OH-covered amorphous SiO2 (4.1 nm⁻²), etch step (*O)3Si(OH) + HCl(g) → (*O)3SiCl + H2O(g) (HCl replacing OH), four-coordinate silicon site, initial bond distances to oxygen 1.59, 1.61, 1.64 and 1.65 Å, 1.45 nm² cell
functional: transition-state theory on RPBE//r²SCAN+rVV10
remark: r2SCAN+rVV10 missed its lab check on barriers; a lower path may exist; one patch of a glass that a learned potential made; one site of one small amorphous model; the surface is metastable, as it has a lower form
log10 of the rate of crossing the barrier in s⁻¹ (from the gas at 1 Torr, per free site, 25 °C): -23.5
log10 of the rate of crossing the barrier in s⁻¹ (from the gas at 1 Torr, per free site, 250 °C): -12.3
log10 of the rate of crossing the barrier in s⁻¹ (from the gas at 1 Torr, per free site, 600 °C): -6.3
log10 of the rate constant of crossing the barrier in s⁻¹ (from the adsorbed state, 25 °C): -15.7

F/Si(100)-(2×1) with F-Si-Si-F dimers, etch step F2(g) → F (on a further Si and a further Si) + F (on the site's neighbour Si), with the surface's Si-Si parted (the first reaction of F2 near the C-Si back bond of (*Si)2(*SiF)CF; C in place of the reacting Si atom), simulation box with 1.18 nm² in-plane area
functional: transition-state theory on r²SCAN+rVV10
remark: this method missed its lab check on barriers; another bond may react more easily
log10 of the rate of crossing the barrier in s⁻¹ (from the gas at 1 Torr, per free site, 25 °C): 4.5
log10 of the rate of crossing the barrier in s⁻¹ (from the gas at 1 Torr, per free site, 250 °C): 4.0
log10 of the rate of crossing the barrier in s⁻¹ (from the gas at 1 Torr, per free site, 600 °C): 3.8

a-InGaZnO4 surface, OH coverage 6.9 nm⁻², reaction O-Ti(OiPr)3* + H2O → O-Ti(OH)(OiPr)2* + iPrOH (co-reactant's ligand exchange; following O-H* + Ti(OiPr)4 → O-Ti(OiPr)3* + iPrOH; the grafted Ti is bonded to one O and one OH of the surface), slab model with a 1.16 nm² lateral cell
functional: transition-state theory on HSE06-D3(BJ)//r²SCAN+rVV10
remark: r2SCAN+rVV10 missed its lab check on barriers; one patch of a glass that a learned potential made; the products lie above the transition state
log10 of the rate of crossing the barrier in s⁻¹ (from the gas at 1 Torr, per free site, 200 °C): 2.1
log10 of the rate of crossing the barrier in s⁻¹ (from the gas at 1 Torr, per free site, 300 °C): 2.1
log10 of the rate of crossing the barrier in s⁻¹ (from the gas at 1 Torr, per free site, 400 °C): 2.1
log10 of the rate constant of crossing the barrier in s⁻¹ (from the adsorbed state, 100 °C): 0.9
log10 of the rate constant of crossing the barrier in s⁻¹ (from the adsorbed state, 200 °C): 3.4
log10 of the rate constant of crossing the barrier in s⁻¹ (from the adsorbed state, 300 °C): 5.0

H-covered Ge(111), reaction SiH4(g) + H* → SiH3* + H2(g) (exchange with a surface group; the molecule's Si atom gives one of its own H atoms to the leaving group, and takes the surface's) at a surface Ge atom, 1.25 nm² cell
functional: transition-state theory on RPBE//r²SCAN+rVV10
remark: not checked against measurements
log10 of the rate of crossing the barrier in s⁻¹ (from the gas at 1 Torr, per free site, 300 °C): -15.2
log10 of the rate of crossing the barrier in s⁻¹ (from the gas at 1 Torr, per free site, 400 °C): -12.1
log10 of the rate of crossing the barrier in s⁻¹ (from the gas at 1 Torr, per free site, 500 °C): -9.7

otherwise hydrogen-covered 4H-SiC(000-1), reaction SiHCl3(g) → SiHCl2* + Cl* (dissociative adsorption) at two neighbouring top atoms (bare C and bare C), slab model with a 0.98 nm² lateral cell
functional: transition-state theory on rev-vdW-DF2//r²SCAN+rVV10
remark: r2SCAN+rVV10 missed its lab check on barriers; a spin crossing wasn't calculated; its electronic state is in doubt
log10 of the rate of crossing the barrier in s⁻¹ (from the gas at 1 Torr, per free site, 1100 °C): 1.7
log10 of the rate of crossing the barrier in s⁻¹ (from the gas at 1 Torr, per free site, 1350 °C): 1.8
log10 of the rate of crossing the barrier in s⁻¹ (from the gas at 1 Torr, per free site, 1600 °C): 1.9
log10 of the rate constant of crossing the barrier in s⁻¹ (from the adsorbed state, 1100 °C): 10.9

otherwise H-passivated Ge(001)-2×1 surface, reaction SiH4(g) → SiH3* + H* (dissociative adsorption; SiH3 goes to the Ge atom and H to the Sn atom) at the two atoms of one dimer (bare Ge and bare Sn), slab model with a 2.56 nm² lateral cell
functional: transition-state theory on RPBE//r²SCAN+rVV10
remark: r2SCAN+rVV10 missed its lab check on barriers
log10 of the rate of crossing the barrier in s⁻¹ (from the gas at 1 Torr, per free site, 300 °C): -11.9
log10 of the rate of crossing the barrier in s⁻¹ (from the gas at 1 Torr, per free site, 400 °C): -9.7
log10 of the rate of crossing the barrier in s⁻¹ (from the gas at 1 Torr, per free site, 500 °C): -8.0

Si0.5Ge0.5(100) fully covered by OH–Si–Ge–H dimers, with the adsorbates on alternating sides of the row, etch step (*Ge)2(*GeH)Si(OH) + HBr(g) → (*Ge)2(*GeH)SiBr + H2O(g) (HBr replacing OH), Si site, starting coordination 1 O (1.66 Å) + 3 Ge (2.39, 2.39, 2.46 Å), rupture of the 1.66 Å bond, lateral cell area 1.22 nm²
functional: transition-state theory on HSE06-D3(BJ)//r²SCAN+rVV10 with a CCSD(T) cluster correction
remark: r2SCAN+rVV10 missed its lab check on barriers; one random arrangement of the alloy
log10 of the rate of crossing the barrier in s⁻¹ (from the gas at 1 Torr, per free site, 25 °C): -6.3
log10 of the rate of crossing the barrier in s⁻¹ (from the gas at 1 Torr, per free site, 250 °C): -2.7
log10 of the rate of crossing the barrier in s⁻¹ (from the gas at 1 Torr, per free site, 600 °C): -0.8
log10 of the rate constant of crossing the barrier in s⁻¹ (from the adsorbed state, 25 °C): -1.9
log10 of the rate constant of crossing the barrier in s⁻¹ (from the adsorbed state, 250 °C): 4.2
log10 of the rate constant of crossing the barrier in s⁻¹ (from the adsorbed state, 600 °C): 7.4

β-Si3N4(0001) surface with 6.0 Cl atoms and 6.0 NH groups per nm², etch step (*N)2(*NH)SiCl + HCl(g) → (*N)2SiCl2···*NH2 (HCl adding across the Si-N back bond (to *NH)), simulation box with 1.50 nm² in-plane area
functional: transition-state theory on HSE06-D3(BJ)//r²SCAN+rVV10
remark: r2SCAN+rVV10 missed its lab check on barriers
log10 of the rate of crossing the barrier in s⁻¹ (from the gas at 1 Torr, per free site, 25 °C): -30.6
log10 of the rate of crossing the barrier in s⁻¹ (from the gas at 1 Torr, per free site, 250 °C): -16.7
log10 of the rate of crossing the barrier in s⁻¹ (from the gas at 1 Torr, per free site, 600 °C): -9.2
log10 of the rate constant of crossing the barrier in s⁻¹ (from the adsorbed state, 25 °C): -24.5
log10 of the rate constant of crossing the barrier in s⁻¹ (from the adsorbed state, 250 °C): -9.6

otherwise H-covered Si0.75Ge0.25(001)-2×1, strained to the lattice of Si (−1.0%), reaction Ge2H6(g) → GeH3* + GeH3* (dissociative adsorption) at the two atoms of one dimer (bare Ge and bare Ge), 2.36 nm² cell
functional: transition-state theory on RPBE//r²SCAN+rVV10
remark: r2SCAN+rVV10 missed its lab check on barriers; one random arrangement of the alloy
log10 of the rate of crossing the barrier in s⁻¹ (from the gas at 1 Torr, per free site, 400 °C): -5.9
log10 of the rate of crossing the barrier in s⁻¹ (from the gas at 1 Torr, per free site, 600 °C): -4.1
log10 of the rate of crossing the barrier in s⁻¹ (from the gas at 1 Torr, per free site, 800 °C): -2.9
log10 of the rate of crossing the barrier in s⁻¹ (from the gas at 1 Torr, per free site, 1000 °C): -2.1

OH-terminated α-Al2O3(0001) with a bridging-OH coverage of 15.3 per nm², reaction O-AlMe2* + H2O → O-AlMe(OH)* + CH4 (co-reactant's ligand exchange; following O-H* + AlMe3 → O-AlMe2* + CH4; the grafted Al is bonded to one O and one OH of the surface), slab model with a 1.37 nm² lateral cell
functional: transition-state theory on r²SCAN+rVV10
remark: this method missed its lab check on barriers
log10 of the rate of crossing the barrier in s⁻¹ (from the gas at 1 Torr, per free site, 100 °C): 4.4
log10 of the rate of crossing the barrier in s⁻¹ (from the gas at 1 Torr, per free site, 200 °C): 3.7
log10 of the rate of crossing the barrier in s⁻¹ (from the gas at 1 Torr, per free site, 300 °C): 3.4
log10 of the rate of crossing the barrier in s⁻¹ (from the gas at 1 Torr, per free site, 400 °C): 3.1
log10 of the rate constant of crossing the barrier in s⁻¹ (from the adsorbed state, 100 °C): 5.9
log10 of the rate constant of crossing the barrier in s⁻¹ (from the adsorbed state, 200 °C): 7.1

hydrogen-covered GaN(000-1), reaction Ga(CH3)3(g) + H* → Ga(CH3)2* + CH4(g) (exchange with a surface group; the molecule's C atom bonds to the surface group's H atom, and the rest of the molecule stays on the surface) at a surface N atom, H coverage of 3/4 monolayer, surface supercell of 1.05 nm²
functional: transition-state theory on RPBE//r²SCAN+rVV10
remark: not checked against measurements
log10 of the rate of crossing the barrier in s⁻¹ (from the gas at 1 Torr, per free site, 700 °C): -4.8
log10 of the rate of crossing the barrier in s⁻¹ (from the gas at 1 Torr, per free site, 900 °C): -3.9
log10 of the rate of crossing the barrier in s⁻¹ (from the gas at 1 Torr, per free site, 1100 °C): -3.3
log10 of the rate constant of crossing the barrier in s⁻¹ (from the adsorbed state, 700 °C): 7.5
log10 of the rate constant of crossing the barrier in s⁻¹ (from the adsorbed state, 900 °C): 8.6

LaF3(0001), ligand transfer F* + SiHCl(CH3)2 → Cl* + SiHF(CH3)2, which hands Cl to a top La atom (originally bonded to 9 F), 1.33 nm² cell
functional: transition-state theory on HSE06-D3(BJ)//r²SCAN+rVV10
remark: r2SCAN+rVV10 missed its lab check on barriers
log10 of the rate of crossing the barrier in s⁻¹ (from the gas at 1 Torr, per free site, 150 °C): 0.1
log10 of the rate of crossing the barrier in s⁻¹ (from the gas at 1 Torr, per free site, 250 °C): 0.1
log10 of the rate of crossing the barrier in s⁻¹ (from the gas at 1 Torr, per free site, 350 °C): 0.1
log10 of the rate constant of crossing the barrier in s⁻¹ (from the adsorbed state, 150 °C): 5.1
log10 of the rate constant of crossing the barrier in s⁻¹ (from the adsorbed state, 250 °C): 6.4
log10 of the rate constant of crossing the barrier in s⁻¹ (from the adsorbed state, 350 °C): 7.2

otherwise H-covered Si(001)-2×1, reaction Si2H6(g) → SiH3* + SiH3* (dissociative adsorption; SiH3 goes to the Si atom and SiH3 to the Sn atom) at the two atoms of one dimer (bare Si and bare Sn), 2.36 nm² cell
functional: transition-state theory on r²SCAN+rVV10
remark: this method missed its lab check on barriers; one fragment hasn't reached its own site
log10 of the rate of crossing the barrier in s⁻¹ (from the gas at 1 Torr, per free site, 400 °C): 1.6
log10 of the rate of crossing the barrier in s⁻¹ (from the gas at 1 Torr, per free site, 600 °C): 1.7
log10 of the rate of crossing the barrier in s⁻¹ (from the gas at 1 Torr, per free site, 800 °C): 1.7
log10 of the rate of crossing the barrier in s⁻¹ (from the gas at 1 Torr, per free site, 1000 °C): 1.8
log10 of the rate constant of crossing the barrier in s⁻¹ (from the adsorbed state, 400 °C): 8.7
log10 of the rate constant of crossing the barrier in s⁻¹ (from the adsorbed state, 600 °C): 9.5

CuCl2 (001) surface, ligand transfer Cl* + HCOOH → HCOO* + HCl, which hands HCOO to a top Cu atom (originally bonded to 4 Cl), periodic surface cell, 1.67 nm² in area
functional: transition-state theory on HSE06-D3(BJ)//r²SCAN+rVV10
remark: r2SCAN+rVV10 missed its lab check on barriers; a lower magnetic state may exist; its electronic state is in doubt; the saddle may be that of another motion
log10 of the rate of crossing the barrier in s⁻¹ (from the gas at 1 Torr, per free site, 150 °C): -21.6
log10 of the rate of crossing the barrier in s⁻¹ (from the gas at 1 Torr, per free site, 250 °C): -17.1
log10 of the rate of crossing the barrier in s⁻¹ (from the gas at 1 Torr, per free site, 350 °C): -14.1
log10 of the rate constant of crossing the barrier in s⁻¹ (from the adsorbed state, 150 °C): -13.7
log10 of the rate constant of crossing the barrier in s⁻¹ (from the adsorbed state, 250 °C): -8.9
log10 of the rate constant of crossing the barrier in s⁻¹ (from the adsorbed state, 350 °C): -5.7